Simulation summary

formula & space group & theory & d$_{NN}$(Fe–Fe) [Å] & minimum iron–silicon bond distance d$_{min}$ [Å] \\
\hline
Fe$_{13}$Si$_{2}$ & P$\bar{1}$, No. 2 & r²SCAN & 2.40 & 2.43 \\